Calculated properties

compound, system, theory, remark, result
reaction MoHCp(CO)3* → MoCp(CO)3* + H* on Mo(110), -, harmonic transition-state theory on r²SCAN+rVV10//rev-vdW-DF2, the same calculation in rev-vdW-DF2 missed its lab check on barriers; it probably has a faster way to split, "base-10 logarithm of the forward reaction rate constant in s⁻¹ at 200 °C 13.0; base-10 logarithm of the forward reaction rate constant in s⁻¹ at 300 °C 13.1; base-10 logarithm of the forward reaction rate constant in s⁻¹ at 400 °C 13.1; log10 of the reverse rate coefficient in s⁻¹ per surface site at 300 °C, for unit coverages of the reacting species 2.7; log10 of the reactive sticking coefficient at 300 °C 0.0"
"Al(CH3)3(ads) → Al(CH3)2(ads) + CH3(ads) on θ-CuAl2(001) (Al termination, acetylacetonate precoverage 1.6 nm⁻²)", "1.83 nm² cell, acac: acetylacetonate", harmonic transition-state theory on rev-vdW-DF2, "this method missed its lab check on clean surfaces' barriers; the surface itself rearranges; may be too fast, as any rise to the separated fragments isn't counted", base-10 logarithm of the forward reaction rate constant in s⁻¹ at 200 °C 8.0; base-10 logarithm of the forward reaction rate constant in s⁻¹ at 300 °C 8.7; base-10 logarithm of the forward reaction rate constant in s⁻¹ at 400 °C 9.1
the reaction HCN* → CH* + N* on Ir(111) precovered with 5.8 CH per nm², 1.03 nm² cell, harmonic transition-state theory on optB88-vdW//rev-vdW-DF2, the same calculation in rev-vdW-DF2 missed its lab check on clean surfaces' barriers, "base-10 logarithm of the forward reaction rate constant in s⁻¹ at 200 °C -2.5; base-10 logarithm of the forward reaction rate constant in s⁻¹ at 300 °C 0.1; base-10 logarithm of the forward reaction rate constant in s⁻¹ at 400 °C 2.0; log10 of the reverse rate coefficient in s⁻¹ per surface site at 300 °C, for unit coverages of the reacting species -2.4; decadic logarithm of the reactive sticking coefficient at 300 °C in the absence of blocking by the layer -9.0"
"fragmentation of cyclo[CH(SiH2)CHCHCHCH] into Cp and SiH2 (all species adsorbed) on the (210) plane of TiSi (Si termination, axes ordered b < c < a)", -, harmonic transition-state theory on rev-vdW-DF2, this method missed its lab check on barriers; the saddle is mainly another motion than the bond's breaking, "base-10 logarithm of the forward reaction rate constant in s⁻¹ at 200 °C 7.6; base-10 logarithm of the forward reaction rate constant in s⁻¹ at 300 °C 8.5; base-10 logarithm of the forward reaction rate constant in s⁻¹ at 400 °C 9.1; log10 of the reverse rate coefficient in s⁻¹ per surface site at 300 °C, for unit coverages of the reacting species 3.9"
splitting of chemisorbed Ti(C2H5)Cl3 into adsorbed Ti(C2H4)Cl3 and a hydrogen adatom on Al-terminated Al3Ti(110), -, harmonic transition-state theory on optB88-vdW//rev-vdW-DF2, the same calculation in rev-vdW-DF2 missed its lab check on barriers; the program warned about an electronic state; further bonds break past the saddle, "base-10 logarithm of the forward reaction rate constant in s⁻¹ at 200 °C 4.4; base-10 logarithm of the forward reaction rate constant in s⁻¹ at 300 °C 6.0; base-10 logarithm of the forward reaction rate constant in s⁻¹ at 400 °C 7.1; log10 of the reverse rate coefficient in s⁻¹ per surface site at 300 °C, for unit coverages of the reacting species 8.7"
CH2N* dissociation to CH2* + N* on the NiAl(110) surface exposing both Al and Ni, -, harmonic transition-state theory on RPBE//rev-vdW-DF2, -, "base-10 logarithm of the forward reaction rate constant in s⁻¹ at 200 °C -6.3; base-10 logarithm of the forward reaction rate constant in s⁻¹ at 300 °C -2.9; base-10 logarithm of the forward reaction rate constant in s⁻¹ at 400 °C -0.5; log10 of the reverse rate coefficient in s⁻¹ per surface site at 300 °C, for unit coverages of the reacting species 3.3"
reaction CpH* → (Cp)* + H* on Al-terminated γ-TiAl(110), -, harmonic transition-state theory on r²SCAN+rVV10//rev-vdW-DF2, the same calculation in rev-vdW-DF2 missed its lab check on barriers; the slab's lower magnetic state isn't used, "base-10 logarithm of the forward reaction rate constant in s⁻¹ at 200 °C 7.8; base-10 logarithm of the forward reaction rate constant in s⁻¹ at 300 °C 8.8; base-10 logarithm of the forward reaction rate constant in s⁻¹ at 400 °C 9.6; log10 of the reverse rate coefficient in s⁻¹ per surface site at 300 °C, for unit coverages of the reacting species 1.9; log10 of the reactive sticking coefficient at 300 °C -2.6"
the reaction CHCHC* → CHC* + CH* on Si-terminated Mo3Si(110), -, harmonic transition-state theory on rev-vdW-DF2, this method missed its lab check on barriers, "base-10 logarithm of the forward reaction rate constant in s⁻¹ at 200 °C -3.6; base-10 logarithm of the forward reaction rate constant in s⁻¹ at 300 °C -0.6; base-10 logarithm of the forward reaction rate constant in s⁻¹ at 400 °C 1.5; log10 of the reverse rate coefficient in s⁻¹ per surface site at 300 °C, for unit coverages of the reacting species 6.3"
the reaction CO2* → CO* + O* on Si-terminated tetragonal MoSi2(112), -, harmonic transition-state theory on rev-vdW-DF2, this method missed its lab check on barriers, "base-10 logarithm of the forward reaction rate constant in s⁻¹ at 200 °C 6.7; base-10 logarithm of the forward reaction rate constant in s⁻¹ at 300 °C 8.0; base-10 logarithm of the forward reaction rate constant in s⁻¹ at 400 °C 8.9; log10 of the reverse rate coefficient in s⁻¹ per surface site at 300 °C, for unit coverages of the reacting species 6.7; log10 of the reactive sticking coefficient at 300 °C -1.4"
reaction Hacac* → acac* + H* on Al/Ir-terminated IrAl(110), "Hacac: acetylacetone (enol), acac: acetylacetonate", harmonic transition-state theory on r²SCAN+rVV10//rev-vdW-DF2, the same calculation in rev-vdW-DF2 missed its lab check on barriers, "base-10 logarithm of the forward reaction rate constant in s⁻¹ at 200 °C 12.1; base-10 logarithm of the forward reaction rate constant in s⁻¹ at 300 °C 12.2; base-10 logarithm of the forward reaction rate constant in s⁻¹ at 400 °C 12.3; log10 of the reverse rate coefficient in s⁻¹ per surface site at 300 °C, for unit coverages of the reacting species 4.9; log10 of the reactive sticking coefficient at 300 °C 0.0"
surface reaction SiHOC(CF3)(CHC(CF3)(O))(ads) → hfac(ads) + SiH(ads) on Ru(0001), hfac: hexafluoroacetylacetonate, harmonic transition-state theory on RPBE//rev-vdW-DF2, -, "base-10 logarithm of the forward reaction rate constant in s⁻¹ at 200 °C 9.1; base-10 logarithm of the forward reaction rate constant in s⁻¹ at 300 °C 9.7; base-10 logarithm of the forward reaction rate constant in s⁻¹ at 400 °C 10.2; log10 of the reverse rate coefficient in s⁻¹ per surface site at 300 °C, for unit coverages of the reacting species 8.3"
surface reaction MoO(NH2)Cl2(ads) → MoO(HCl)(NH)Cl(ads) on Mo/N-terminated β-Mo2N(001), -, harmonic transition-state theory on RPBE//rev-vdW-DF2, -, base-10 logarithm of the forward reaction rate constant in s⁻¹ at 200 °C -10.6; base-10 logarithm of the forward reaction rate constant in s⁻¹ at 300 °C -6.3; base-10 logarithm of the forward reaction rate constant in s⁻¹ at 400 °C -3.3; log10 of the reverse rate constant in s⁻¹ at 300 °C 12.5